Relaxed structures from a DFT study of Mn substituting for Al at the coincidence interface of RuAl(110) with N-terminated TiN(111)

They can include metastable forms and reference structures, such as a clean host or a free molecule. Learned potentials proposed many of the starting structures, and made any amorphous part.

A periodic cell (Al77MnN84Ru78Ti63, net moment 3.3 μB), relaxed in r2SCAN with the first 68 atoms held:
303
Lattice="-2.9827 8.4365 0 -17.8964 -4.2182 0 0.0428 -0.6317 20.9972" pbc="T T T"
Ti -6.276 -0.769 17.341
Ti -1.321 0.802 17.264
Ti -15.205 1.019 17.34
Ti -4.257 1.421 17.283
Ti -18.213 1.636 17.342
Ti -11.225 5.445 17.327
Ti -3.301 6.458 17.33
Ti -16.229 -4.036 17.393
Ti -11.24 -2.417 17.398
Ti -17.233 -1.185 17.447
Ti -9.238 -0.168 17.371
Ti -12.188 0.432 17.402
Ti -7.21 2.055 17.411
Ti -16.2 3.789 17.416
Ti -5.223 4.242 17.444
Ti -8.235 4.855 17.353
Ti -6.272 7.06 17.384
Ti -14.247 -1.791 17.511
Ti -10.185 2.658 17.452
Ti -13.209 3.204 17.458
Ti -2.273 3.633 17.485
N -17.883 -4.485 18.329
N -19.894 1.172 18.316
N -3.921 3.05 18.325
N -17.866 3.3 18.32
N -6.909 3.782 18.322
N -18.877 -1.853 18.401
N -2.942 0.342 18.428
N -14.887 2.618 18.404
N -9.933 4.431 18.433
N -4.916 5.973 18.383
N -15.898 -2.361 18.492
N -10.828 -0.698 18.526
N -16.986 0.495 18.493
N -5.899 0.877 18.505
N -8.864 1.602 18.53
N -11.845 2.06 18.506
N -12.892 4.904 18.521
N -12.853 -2.908 18.565
N -7.933 -1.406 18.616
N -13.88 -0.031 18.613
N -7.905 6.545 18.618
Ru -12.301 -0.96 19.931
Ru -15.267 -0.964 19.99
Ru -9.402 -0.799 20.03
Ru -6.415 -0.804 19.986
Al -1.974 1.276 20.005
Ru -18.279 -0.886 20.083
Ru -3.489 -0.833 20.1
Al -13.861 1.266 20.127
Ru -9.4 3.31 20.069
Ru -12.399 3.364 20.076
Al -10.833 5.459 20.068
Al -16.813 -3.007 20.161
Al -10.811 -3.02 20.215
Al -19.839 1.221 20.199
Al -16.813 1.253 20.227
Al -10.934 1.277 20.153
Al -7.927 1.266 20.227
Al -4.974 1.277 20.187
Ru -18.278 3.332 20.22
Ru -3.528 3.348 20.229
Ru -15.349 3.351 20.187
Ru -6.46 3.392 20.171
Al -7.901 5.463 20.235
Al -4.966 5.511 20.235
Ru -3.383 7.598 20.181
Al -13.825 -3.034 20.267
Ru -18.414 -2.359 1.167
Ru -15.413 -2.361 1.218
Ru -12.384 -2.337 1.228
Al -16.877 -0.256 1.245
Al -13.91 -0.261 1.245
Ru -15.366 1.833 1.18
Ru -12.414 1.832 1.157
Ru -9.449 1.833 1.208
Ru -18.374 1.863 1.206
Ru -6.461 1.863 1.22
Ru -3.459 1.892 1.181
Al -13.865 3.971 1.245
Al -10.921 3.965 1.206
Ru -12.386 6.111 1.185
Ru -9.463 6.096 1.155
Ru -6.481 6.093 1.247
Ru -3.481 6.08 1.212
Al -10.931 -0.246 1.264
Al -7.916 -0.241 1.279
Al -4.968 -0.232 1.272
Al -2.03 -0.241 1.259
Al -19.903 3.968 1.307
Al -16.867 3.97 1.315
Al -7.98 3.971 1.276
Al -4.991 3.984 1.347
Al -1.937 3.982 1.266
Al -16.92 -2.36 3.325
Al -13.902 -2.36 3.34
Al -10.9 -2.361 3.337
Ru -15.406 -0.252 3.338
Ru -12.417 -0.251 3.343
Al -19.876 1.868 3.341
Al -16.887 1.863 3.325
Al -13.903 1.856 3.319
Al -10.937 1.854 3.329
Al -7.94 1.858 3.344
Al -4.951 1.868 3.342
Al -1.994 1.865 3.329
Ru -15.382 3.967 3.344
Ru -12.406 3.963 3.317
Ru -9.452 3.965 3.332
Al -10.922 6.078 3.33
Al -7.972 6.077 3.332
Al -4.967 6.078 3.345
Ru -9.43 -0.252 3.361
Ru -18.383 -0.248 3.352
Ru -6.45 -0.247 3.355
Ru -3.481 -0.241 3.357
Ru -18.385 3.975 3.368
Ru -6.47 3.966 3.376
Ru -3.461 3.97 3.371
Ru -3.494 8.195 3.356
Ru -18.411 -2.355 5.448
Ru -15.406 -2.364 5.429
Ru -12.4 -2.364 5.441
Ru -15.409 1.858 5.443
Ru -12.434 1.862 5.434
Ru -9.423 1.863 5.431
Ru -6.465 6.081 5.443
Ru -9.43 -2.37 5.453
Al -16.905 -0.252 5.471
Al -13.915 -0.257 5.456
Al -10.925 -0.25 5.457
Al -7.923 -0.25 5.473
Al -4.974 -0.248 5.475
Al -2.008 -0.246 5.465
Ru -18.384 1.864 5.459
Ru -6.443 1.864 5.472
Ru -3.485 1.868 5.481
Al -19.888 3.973 5.458
Al -16.869 3.971 5.469
Al -13.908 3.963 5.45
Al -10.942 3.961 5.458
Al -7.955 3.97 5.459
Al -4.957 3.975 5.475
Al -1.989 3.975 5.481
Ru -9.443 6.072 5.451
Ru -3.476 6.081 5.457
Al -16.924 -2.359 7.482
Al -13.885 -2.358 7.489
Al -10.885 -2.361 7.541
Al -13.964 1.847 7.525
Al -10.907 1.847 7.457
Al -7.916 1.863 7.527
Al -10.919 6.069 7.537
Al -7.978 6.072 7.522
Al -4.962 6.076 7.537
Ru -15.417 -0.253 7.589
Ru -9.414 -0.259 7.569
Ru -6.429 -0.261 7.647
Ru -3.506 -0.278 7.616
Ru -0.525 -0.27 7.572
Ru -18.422 -0.22 7.619
Ru -12.416 -0.249 7.587
Al -19.876 1.873 7.553
Al -16.911 1.869 7.552
Al -4.971 1.869 7.595
Al -2.024 1.861 7.556
Ru -12.425 3.942 7.632
Ru -18.373 3.973 7.577
Ru -15.366 3.97 7.624
Ru -9.454 3.97 7.602
Ru -6.452 3.997 7.593
Ru -3.479 4 7.644
Ru -12.342 1.853 9.549
Al -19.914 4.016 9.528
Ru -18.392 -2.373 9.61
Ru -12.466 -2.396 9.612
Ru -15.461 -2.35 9.576
Al -16.93 -0.275 9.568
Al -10.895 -0.297 9.566
Al -7.943 -0.264 9.57
Al -13.911 -0.244 9.599
Al -2.054 -0.216 9.582
Ru -9.4 1.83 9.619
Al -7.924 3.935 9.583
Al -4.914 3.923 9.645
Al -16.929 3.99 9.628
Ru -9.38 -2.415 9.69
Al -5.011 -0.253 9.73
Ru -3.447 1.838 9.722
Ru -15.471 1.865 9.714
Ru -6.449 1.89 9.727
Mn -10.916 3.909 9.674
Al -1.983 3.934 9.672
Ru -18.475 1.947 9.805
Al -13.892 3.928 9.8
Ru -9.419 6.002 9.805
Ru -6.443 5.997 9.767
Ru -3.545 6.16 9.863
N -7.938 -1.336 11.187
N -0.006 -0.317 11.23
N -1.965 5.24 11.182
N -7.912 6.623 11.176
N -2.949 0.303 11.277
N -16.748 0.497 11.296
N -3.996 3.147 11.292
N -17.84 3.348 11.303
N -6.972 3.606 11.269
N -9.895 4.346 11.31
N -5.015 5.908 11.269
N -18.85 -1.625 11.39
N -10.922 -0.766 11.412
N -5.91 0.778 11.367
N -14.857 2.841 11.392
N -12.903 4.866 11.367
N -12.866 -2.964 11.471
N -15.871 -2.31 11.476
N -13.84 -0.179 11.482
N -8.93 1.42 11.469
N -11.918 2.155 11.457
Ti -10.614 0.965 12.35
Ti -13.561 1.578 12.312
Ti -2.631 2.004 12.338
Ti -16.503 2.177 12.349
Ti -5.654 2.549 12.347
Ti -19.489 2.782 12.289
Ti -14.524 -3.411 12.4
Ti -17.536 -2.798 12.382
Ti -9.566 -1.85 12.417
Ti -7.609 0.358 12.441
Ti -8.632 3.16 12.384
Ti -3.649 4.776 12.395
Ti -6.598 5.376 12.43
Ti -4.599 7.626 12.399
Ti -12.538 -1.252 12.465
Ti -15.523 -0.644 12.454
Ti -4.615 -0.234 12.47
Ti -18.532 -0.028 12.454
Ti -11.572 3.791 12.489
Ti -14.517 4.403 12.537
Ti -9.566 5.985 12.46
N -1.312 0.847 13.639
N -18.19 1.665 13.629
N -2.293 3.662 13.647
N -5.277 4.233 13.637
N -3.286 6.457 13.607
N -6.274 7.038 13.642
N -16.22 -4.012 13.668
N -14.207 -1.805 13.743
N -17.195 -1.173 13.69
N -6.273 -0.79 13.69
N -9.247 -0.187 13.716
N -12.219 0.43 13.738
N -15.199 1.048 13.696
N -4.283 1.445 13.657
N -7.258 2.023 13.684
N -10.236 2.627 13.71
N -13.204 3.227 13.741
N -16.2 3.838 13.734
N -8.247 4.838 13.656
N -11.225 5.466 13.69
N -11.214 -2.378 13.75
Ti -17.864 -4.542 14.818
Ti -2.967 0.264 14.842
Ti -15.88 -2.304 14.932
Ti -18.876 -1.708 14.867
Ti -7.902 -1.322 14.909
Ti -10.86 -0.723 14.931
Ti -13.871 -0.13 14.938
Ti -16.868 0.496 14.897
Ti -5.943 0.88 14.892
Ti -19.864 1.121 14.858
Ti -8.911 1.498 14.928
Ti -11.899 2.098 14.935
Ti -14.861 2.696 14.93
Ti -3.94 3.113 14.858
Ti -17.855 3.295 14.863
Ti -6.927 3.709 14.871
Ti -9.894 4.33 14.907
Ti -4.979 5.931 14.867
Ti -7.935 6.531 14.892
Ti -12.889 -2.905 14.979
Ti -12.87 4.943 14.952
N -1.641 -0.851 16.047
N -14.533 -3.433 16.127
N -17.535 -2.848 16.061
N -4.614 -0.257 16.105
N -18.536 -0.057 16.099
N -7.59 0.372 16.146
N -13.545 1.547 16.148
N -2.63 1.981 16.053
N -16.54 2.165 16.105
N -5.604 2.581 16.082
N -19.529 2.795 16.052
N -8.581 3.185 16.116
N -11.555 3.764 16.139
N -3.619 4.779 16.057
N -6.592 5.396 16.081
N -9.564 6.002 16.112
N -9.566 -1.829 16.155
N -12.554 -1.248 16.189
N -15.545 -0.675 16.166
N -10.563 0.977 16.159
N -14.526 4.362 16.156

A periodic cell (Al77MnN84Ru78Ti63, net moment 3.2 μB), relaxed in r2SCAN with the first 68 atoms held:
303
Lattice="-2.9827 8.4365 0 -17.8964 -4.2182 0 0.0428 -0.6317 20.9972" pbc="T T T"
Ti -6.276 -0.769 17.341
Ti -1.321 0.802 17.264
Ti -15.205 1.019 17.34
Ti -4.257 1.421 17.283
Ti -18.213 1.636 17.342
Ti -11.225 5.445 17.327
Ti -3.301 6.458 17.33
Ti -16.229 -4.036 17.393
Ti -11.24 -2.417 17.398
Ti -17.233 -1.185 17.447
Ti -9.238 -0.168 17.371
Ti -12.188 0.432 17.402
Ti -7.21 2.055 17.411
Ti -16.2 3.789 17.416
Ti -5.223 4.242 17.444
Ti -8.235 4.855 17.353
Ti -6.272 7.06 17.384
Ti -14.247 -1.791 17.511
Ti -10.185 2.658 17.452
Ti -13.209 3.204 17.458
Ti -2.273 3.633 17.485
N -17.883 -4.485 18.329
N -19.894 1.172 18.316
N -3.921 3.05 18.325
N -17.866 3.3 18.32
N -6.909 3.782 18.322
N -18.877 -1.853 18.401
N -2.942 0.342 18.428
N -14.887 2.618 18.404
N -9.933 4.431 18.433
N -4.916 5.973 18.383
N -15.898 -2.361 18.492
N -10.828 -0.698 18.526
N -16.986 0.495 18.493
N -5.899 0.877 18.505
N -8.864 1.602 18.53
N -11.845 2.06 18.506
N -12.892 4.904 18.521
N -12.853 -2.908 18.565
N -7.933 -1.406 18.616
N -13.88 -0.031 18.613
N -7.905 6.545 18.618
Ru -12.301 -0.96 19.931
Ru -15.267 -0.964 19.99
Ru -9.402 -0.799 20.03
Ru -6.415 -0.804 19.986
Al -1.974 1.276 20.005
Ru -18.279 -0.886 20.083
Ru -3.489 -0.833 20.1
Al -13.861 1.266 20.127
Ru -9.4 3.31 20.069
Ru -12.399 3.364 20.076
Al -10.833 5.459 20.068
Al -16.813 -3.007 20.161
Al -10.811 -3.02 20.215
Al -19.839 1.221 20.199
Al -16.813 1.253 20.227
Al -10.934 1.277 20.153
Al -7.927 1.266 20.227
Al -4.974 1.277 20.187
Ru -18.278 3.332 20.22
Ru -3.528 3.348 20.229
Ru -15.349 3.351 20.187
Ru -6.46 3.392 20.171
Al -7.901 5.463 20.235
Al -4.966 5.511 20.235
Ru -3.383 7.598 20.181
Al -13.825 -3.034 20.267
Ru -18.415 -2.354 1.166
Ru -15.414 -2.357 1.218
Ru -12.385 -2.333 1.228
Al -16.877 -0.252 1.245
Al -13.912 -0.257 1.244
Ru -15.367 1.837 1.181
Ru -12.415 1.836 1.157
Ru -9.45 1.837 1.207
Ru -18.374 1.868 1.206
Ru -6.461 1.867 1.218
Ru -3.459 1.897 1.181
Al -13.867 3.975 1.245
Al -10.922 3.969 1.205
Ru -12.387 6.115 1.184
Ru -9.463 6.099 1.154
Ru -6.481 6.098 1.247
Ru -3.481 6.085 1.212
Al -10.933 -0.242 1.262
Al -7.915 -0.237 1.277
Al -4.969 -0.228 1.272
Al -2.03 -0.237 1.26
Al -19.903 3.973 1.307
Al -16.866 3.975 1.318
Al -7.981 3.975 1.273
Al -4.992 3.99 1.344
Al -1.937 3.988 1.265
Al -16.922 -2.351 3.325
Al -13.903 -2.353 3.34
Al -10.904 -2.353 3.336
Ru -18.384 -0.239 3.35
Ru -15.407 -0.244 3.338
Ru -12.419 -0.243 3.342
Al -19.878 1.877 3.342
Al -16.887 1.872 3.327
Al -13.906 1.863 3.32
Al -10.939 1.862 3.326
Al -7.94 1.868 3.342
Al -4.953 1.877 3.34
Al -1.995 1.873 3.329
Ru -12.409 3.97 3.319
Ru -9.455 3.975 3.328
Al -10.921 6.086 3.325
Al -7.972 6.088 3.334
Al -4.97 6.089 3.349
Ru -9.431 -0.243 3.357
Ru -6.452 -0.235 3.352
Ru -3.483 -0.232 3.357
Ru -18.385 3.984 3.369
Ru -15.38 3.975 3.352
Ru -6.473 3.976 3.372
Ru -3.462 3.98 3.365
Ru -3.494 8.201 3.358
Ru -12.403 -2.352 5.444
Ru -9.431 -2.354 5.442
Ru -18.413 -2.34 5.446
Ru -15.407 -2.348 5.428
Ru -15.409 1.873 5.447
Ru -12.434 1.872 5.43
Ru -9.426 1.874 5.422
Al -7.959 3.982 5.45
Ru -9.447 6.088 5.447
Al -16.907 -0.236 5.47
Al -13.917 -0.242 5.459
Al -10.93 -0.237 5.453
Al -7.923 -0.235 5.465
Al -4.975 -0.234 5.471
Al -2.013 -0.231 5.464
Ru -18.387 1.88 5.459
Ru -6.442 1.882 5.475
Ru -3.49 1.885 5.481
Al -19.89 3.988 5.459
Al -16.872 3.985 5.474
Al -13.902 3.977 5.471
Al -10.944 3.973 5.459
Al -4.96 3.99 5.461
Al -1.992 3.991 5.471
Ru -6.467 6.09 5.453
Ru -3.478 6.094 5.463
Al -10.884 -2.353 7.54
Al -16.925 -2.333 7.478
Al -13.89 -2.338 7.495
Ru -9.415 -0.25 7.549
Al -13.958 1.864 7.534
Al -10.9 1.861 7.454
Al -7.919 1.875 7.519
Al -2.037 1.883 7.548
Al -10.928 6.073 7.527
Al -7.983 6.088 7.517
Al -4.957 6.109 7.546
Ru -3.515 -0.26 7.615
Ru -18.44 -0.198 7.61
Ru -15.423 -0.232 7.592
Ru -12.414 -0.234 7.587
Ru -6.437 -0.248 7.644
Ru -0.526 -0.237 7.572
Al -19.885 1.898 7.554
Al -16.918 1.887 7.553
Al -4.971 1.879 7.601
Ru -18.379 3.996 7.581
Ru -15.378 3.986 7.634
Ru -12.434 3.951 7.618
Ru -9.427 3.981 7.578
Ru -6.424 4.015 7.613
Ru -3.508 4.019 7.649
Al -19.922 4.052 9.533
Ru -12.464 -2.382 9.616
Ru -18.411 -2.327 9.599
Ru -15.473 -2.326 9.576
Al -10.882 -0.297 9.559
Al -7.958 -0.259 9.559
Al -16.942 -0.243 9.568
Al -13.908 -0.223 9.596
Al -2.058 -0.189 9.573
Ru -9.383 1.817 9.626
Ru -12.318 1.864 9.567
Al -10.875 3.935 9.608
Al -16.935 4.008 9.639
Al -7.936 3.952 9.579
Ru -9.381 -2.393 9.697
Al -5.026 -0.239 9.728
Ru -15.47 1.882 9.713
Ru -6.46 1.905 9.718
Ru -3.454 1.862 9.727
Mn -4.954 3.962 9.734
Al -2.008 3.968 9.665
Ru -6.46 6.03 9.74
Ru -18.486 1.969 9.791
Al -13.877 3.936 9.791
Ru -9.436 6.02 9.809
Ru -3.552 6.203 9.879
N -7.936 -1.338 11.178
N 0.005 -0.341 11.242
N -1.953 5.234 11.188
N -5.03 5.894 11.247
N -7.913 6.619 11.183
N -2.943 0.309 11.27
N -16.747 0.487 11.314
N -3.956 3.114 11.328
N -17.835 3.343 11.306
N -6.978 3.601 11.257
N -9.94 4.33 11.286
N -18.839 -1.644 11.405
N -10.925 -0.769 11.41
N -5.904 0.778 11.353
N -14.857 2.838 11.395
N -12.898 4.864 11.368
N -12.869 -2.968 11.467
N -15.863 -2.318 11.48
N -13.841 -0.185 11.479
N -8.933 1.424 11.475
N -11.919 2.156 11.471
Ti -13.566 1.572 12.312
Ti -5.642 2.55 12.332
Ti -19.481 2.769 12.292
Ti -14.518 -3.419 12.409
Ti -17.524 -2.812 12.376
Ti -9.568 -1.853 12.415
Ti -7.604 0.352 12.439
Ti -10.618 0.963 12.35
Ti -2.605 1.987 12.363
Ti -16.499 2.17 12.357
Ti -8.629 3.15 12.384
Ti -3.635 4.759 12.395
Ti -6.6 5.379 12.417
Ti -4.593 7.612 12.386
Ti -12.537 -1.254 12.466
Ti -15.517 -0.651 12.455
Ti -4.613 -0.237 12.466
Ti -18.514 -0.037 12.457
Ti -11.583 3.785 12.512
Ti -14.517 4.402 12.533
Ti -9.563 5.977 12.455
N -1.306 0.833 13.643
N -18.187 1.658 13.634
N -5.275 4.227 13.63
N -8.247 4.834 13.648
N -3.285 6.45 13.606
N -6.273 7.034 13.638
N -16.217 -4.02 13.672
N -11.214 -2.379 13.749
N -14.204 -1.808 13.746
N -17.191 -1.183 13.694
N -6.274 -0.794 13.683
N -9.246 -0.189 13.715
N -12.219 0.427 13.739
N -15.196 1.044 13.699
N -4.284 1.439 13.661
N -7.256 2.022 13.676
N -10.234 2.627 13.714
N -13.208 3.226 13.743
N -2.286 3.658 13.655
N -16.199 3.836 13.737
N -11.224 5.464 13.693
Ti -17.865 -4.547 14.817
Ti -2.968 0.256 14.843
Ti -15.878 -2.308 14.934
Ti -18.874 -1.712 14.872
Ti -7.902 -1.324 14.908
Ti -10.858 -0.723 14.929
Ti -13.871 -0.132 14.938
Ti -16.865 0.493 14.9
Ti -5.946 0.877 14.886
Ti -19.862 1.114 14.861
Ti -8.913 1.495 14.928
Ti -11.897 2.095 14.937
Ti -14.857 2.698 14.929
Ti -3.94 3.106 14.862
Ti -17.854 3.29 14.867
Ti -6.926 3.707 14.865
Ti -9.893 4.327 14.908
Ti -4.979 5.926 14.862
Ti -7.938 6.528 14.887
Ti -12.888 -2.906 14.98
Ti -12.871 4.943 14.955
N -1.64 -0.855 16.047
N -14.531 -3.435 16.128
N -17.533 -2.853 16.062
N -4.615 -0.259 16.103
N -18.535 -0.061 16.101
N -7.59 0.371 16.145
N -13.545 1.546 16.149
N -2.629 1.976 16.053
N -16.538 2.163 16.107
N -5.604 2.579 16.08
N -19.527 2.791 16.052
N -8.58 3.184 16.115
N -11.555 3.763 16.14
N -3.619 4.777 16.056
N -6.592 5.394 16.078
N -9.564 6 16.111
N -9.565 -1.83 16.155
N -12.553 -1.249 16.19
N -15.543 -0.677 16.168
N -10.563 0.976 16.16
N -14.526 4.361 16.158

A periodic cell (Al77MnN84Ru78Ti63, net moment 3.1 μB), relaxed in r2SCAN with the first 68 atoms held:
303
Lattice="-2.9827 8.4365 0 -17.8964 -4.2182 0 0.0428 -0.6317 20.9972" pbc="T T T"
Ti -6.276 -0.769 17.341
Ti -1.321 0.802 17.264
Ti -15.205 1.019 17.34
Ti -4.257 1.421 17.283
Ti -18.213 1.636 17.342
Ti -11.225 5.445 17.327
Ti -3.301 6.458 17.33
Ti -16.229 -4.036 17.393
Ti -11.24 -2.417 17.398
Ti -17.233 -1.185 17.447
Ti -9.238 -0.168 17.371
Ti -12.188 0.432 17.402
Ti -7.21 2.055 17.411
Ti -16.2 3.789 17.416
Ti -5.223 4.242 17.444
Ti -8.235 4.855 17.353
Ti -6.272 7.06 17.384
Ti -14.247 -1.791 17.511
Ti -10.185 2.658 17.452
Ti -13.209 3.204 17.458
Ti -2.273 3.633 17.485
N -17.883 -4.485 18.329
N -19.894 1.172 18.316
N -3.921 3.05 18.325
N -17.866 3.3 18.32
N -6.909 3.782 18.322
N -18.877 -1.853 18.401
N -2.942 0.342 18.428
N -14.887 2.618 18.404
N -9.933 4.431 18.433
N -4.916 5.973 18.383
N -15.898 -2.361 18.492
N -10.828 -0.698 18.526
N -16.986 0.495 18.493
N -5.899 0.877 18.505
N -8.864 1.602 18.53
N -11.845 2.06 18.506
N -12.892 4.904 18.521
N -12.853 -2.908 18.565
N -7.933 -1.406 18.616
N -13.88 -0.031 18.613
N -7.905 6.545 18.618
Ru -12.301 -0.96 19.931
Ru -15.267 -0.964 19.99
Ru -9.402 -0.799 20.03
Ru -6.415 -0.804 19.986
Al -1.974 1.276 20.005
Ru -18.279 -0.886 20.083
Ru -3.489 -0.833 20.1
Al -13.861 1.266 20.127
Ru -9.4 3.31 20.069
Ru -12.399 3.364 20.076
Al -10.833 5.459 20.068
Al -16.813 -3.007 20.161
Al -10.811 -3.02 20.215
Al -19.839 1.221 20.199
Al -16.813 1.253 20.227
Al -10.934 1.277 20.153
Al -7.927 1.266 20.227
Al -4.974 1.277 20.187
Ru -18.278 3.332 20.22
Ru -3.528 3.348 20.229
Ru -15.349 3.351 20.187
Ru -6.46 3.392 20.171
Al -7.901 5.463 20.235
Al -4.966 5.511 20.235
Ru -3.383 7.598 20.181
Al -13.825 -3.034 20.267
Ru -18.413 -2.356 1.167
Ru -15.412 -2.359 1.218
Ru -12.383 -2.335 1.228
Al -16.877 -0.254 1.246
Al -13.911 -0.259 1.244
Ru -15.366 1.834 1.181
Ru -12.414 1.834 1.157
Ru -9.448 1.834 1.207
Ru -18.373 1.866 1.207
Ru -6.459 1.865 1.219
Ru -3.457 1.894 1.18
Al -13.867 3.972 1.243
Al -10.919 3.967 1.205
Ru -12.385 6.113 1.184
Ru -9.461 6.098 1.155
Ru -6.48 6.095 1.247
Ru -3.48 6.083 1.212
Al -10.93 -0.244 1.263
Al -7.913 -0.239 1.278
Al -4.966 -0.229 1.274
Al -2.028 -0.239 1.26
Al -19.902 3.97 1.307
Al -16.864 3.972 1.318
Al -7.978 3.973 1.274
Al -4.99 3.986 1.346
Al -1.935 3.985 1.266
Al -16.919 -2.356 3.326
Al -13.901 -2.358 3.34
Al -10.9 -2.356 3.334
Ru -15.405 -0.249 3.339
Ru -12.417 -0.248 3.341
Al -19.873 1.872 3.341
Al -16.884 1.867 3.327
Al -13.902 1.859 3.32
Al -10.935 1.858 3.326
Al -7.937 1.862 3.343
Al -4.947 1.87 3.34
Al -1.993 1.869 3.33
Ru -12.407 3.966 3.315
Ru -9.448 3.97 3.329
Al -10.917 6.082 3.327
Al -7.968 6.082 3.337
Al -4.967 6.081 3.349
Ru -18.382 -0.244 3.353
Ru -9.428 -0.247 3.357
Ru -6.447 -0.242 3.355
Ru -3.477 -0.24 3.359
Ru -18.382 3.979 3.368
Ru -15.377 3.971 3.351
Ru -6.468 3.97 3.375
Ru -3.458 3.974 3.37
Ru -3.492 8.198 3.358
Ru -15.402 -2.357 5.43
Ru -12.398 -2.36 5.442
Ru -9.429 -2.36 5.441
Ru -18.409 -2.349 5.448
Ru -15.404 1.865 5.447
Ru -12.429 1.864 5.43
Ru -9.422 1.872 5.427
Al -10.945 3.967 5.446
Al -13.911 -0.25 5.458
Al -16.902 -0.245 5.473
Al -10.925 -0.243 5.451
Al -7.917 -0.244 5.466
Al -4.968 -0.244 5.474
Al -2.008 -0.242 5.466
Ru -18.381 1.87 5.46
Ru -6.435 1.873 5.473
Ru -3.484 1.874 5.483
Al -19.883 3.979 5.458
Al -16.867 3.977 5.472
Al -13.896 3.968 5.469
Al -7.947 3.975 5.457
Al -4.954 3.982 5.472
Al -1.989 3.981 5.483
Ru -9.441 6.077 5.454
Ru -6.461 6.079 5.455
Ru -3.472 6.087 5.457
Al -10.878 -2.362 7.539
Al -16.919 -2.348 7.481
Al -13.882 -2.349 7.493
Ru -9.412 -0.257 7.549
Al -13.95 1.856 7.533
Al -10.898 1.853 7.457
Al -7.906 1.858 7.515
Al -10.924 6.07 7.523
Al -7.982 6.087 7.533
Al -4.954 6.088 7.531
Ru -6.426 -0.255 7.648
Ru -3.502 -0.272 7.623
Ru -0.518 -0.258 7.57
Ru -18.424 -0.21 7.619
Ru -15.412 -0.243 7.591
Ru -12.409 -0.244 7.586
Al -19.877 1.881 7.554
Al -16.908 1.876 7.553
Al -4.97 1.876 7.594
Al -2.025 1.872 7.555
Ru -12.419 3.944 7.611
Ru -18.371 3.981 7.58
Ru -15.369 3.977 7.631
Ru -9.413 3.975 7.595
Ru -6.47 4.011 7.637
Ru -3.491 4.007 7.648
Al -19.912 4.029 9.53
Ru -18.391 -2.355 9.609
Ru -12.459 -2.39 9.617
Ru -15.462 -2.34 9.577
Al -16.927 -0.26 9.568
Al -10.879 -0.307 9.562
Al -7.951 -0.265 9.557
Al -13.904 -0.234 9.597
Al -2.038 -0.194 9.582
Ru -9.364 1.817 9.599
Ru -12.318 1.853 9.57
Al -10.876 3.914 9.62
Mn -7.939 3.933 9.644
Al -16.927 3.998 9.635
Ru -9.378 -2.405 9.688
Al -5.005 -0.269 9.73
Ru -3.449 1.842 9.722
Ru -15.461 1.875 9.712
Ru -6.45 1.897 9.729
Al -4.904 3.929 9.677
Al -1.985 3.943 9.668
Ru -6.424 5.997 9.748
Ru -18.475 1.956 9.801
Al -13.869 3.928 9.786
Ru -9.443 6.005 9.797
Ru -3.541 6.176 9.868
N -7.939 -1.334 11.181
N -0.008 -0.325 11.23
N -1.96 5.238 11.181
N -7.914 6.615 11.161
N -2.953 0.297 11.274
N -16.752 0.492 11.305
N -5.907 0.779 11.35
N -3.99 3.142 11.3
N -17.839 3.347 11.304
N -6.952 3.598 11.295
N -9.948 4.337 11.293
N -5.009 5.888 11.267
N -18.848 -1.631 11.395
N -10.926 -0.762 11.414
N -14.86 2.84 11.395
N -12.898 4.865 11.367
N -12.872 -2.964 11.469
N -15.873 -2.315 11.477
N -13.844 -0.182 11.48
N -8.938 1.433 11.47
N -11.919 2.158 11.473
Ti -10.615 0.97 12.35
Ti -13.568 1.576 12.311
Ti -2.626 1.999 12.338
Ti -19.488 2.777 12.288
Ti -14.525 -3.413 12.404
Ti -17.535 -2.804 12.383
Ti -9.569 -1.85 12.41
Ti -7.609 0.354 12.435
Ti -16.503 2.174 12.351
Ti -5.643 2.542 12.37
Ti -8.626 3.158 12.376
Ti -3.646 4.773 12.4
Ti -6.6 5.361 12.411
Ti -4.603 7.619 12.396
Ti -12.539 -1.251 12.467
Ti -15.523 -0.648 12.454
Ti -4.618 -0.237 12.465
Ti -18.528 -0.032 12.457
Ti -11.579 3.787 12.516
Ti -14.517 4.405 12.528
Ti -9.568 5.981 12.451
N -1.313 0.841 13.639
N -18.191 1.663 13.63
N -2.292 3.658 13.649
N -5.274 4.232 13.643
N -8.251 4.836 13.645
N -3.286 6.454 13.607
N -6.276 7.036 13.638
N -16.222 -4.016 13.67
N -11.216 -2.377 13.749
N -14.208 -1.806 13.744
N -17.196 -1.177 13.692
N -6.278 -0.793 13.681
N -9.248 -0.187 13.714
N -12.221 0.429 13.74
N -15.2 1.046 13.697
N -4.282 1.44 13.658
N -7.263 2.021 13.682
N -10.235 2.629 13.717
N -13.211 3.228 13.744
N -16.202 3.838 13.735
N -11.226 5.466 13.693
Ti -17.866 -4.545 14.817
Ti -2.97 0.266 14.842
Ti -15.88 -2.305 14.933
Ti -18.877 -1.712 14.868
Ti -7.903 -1.323 14.906
Ti -10.861 -0.722 14.93
Ti -13.874 -0.131 14.938
Ti -16.869 0.494 14.898
Ti -5.948 0.875 14.89
Ti -19.864 1.119 14.86
Ti -8.912 1.499 14.925
Ti -11.902 2.095 14.941
Ti -14.861 2.699 14.928
Ti -3.94 3.11 14.86
Ti -17.857 3.293 14.864
Ti -6.928 3.709 14.872
Ti -9.894 4.329 14.909
Ti -4.982 5.928 14.865
Ti -7.936 6.531 14.885
Ti -12.89 -2.905 14.979
Ti -12.873 4.945 14.954
N -1.643 -0.853 16.045
N -14.533 -3.434 16.128
N -17.536 -2.85 16.061
N -4.615 -0.259 16.103
N -18.537 -0.059 16.099
N -7.591 0.371 16.145
N -13.547 1.547 16.149
N -2.629 1.978 16.054
N -16.541 2.165 16.105
N -5.605 2.579 16.081
N -19.529 2.793 16.052
N -8.581 3.184 16.116
N -11.556 3.764 16.14
N -3.62 4.778 16.057
N -6.594 5.396 16.08
N -9.564 6.001 16.11
N -9.566 -1.829 16.154
N -12.554 -1.249 16.189
N -15.546 -0.676 16.167
N -10.563 0.977 16.16
N -14.528 4.362 16.157
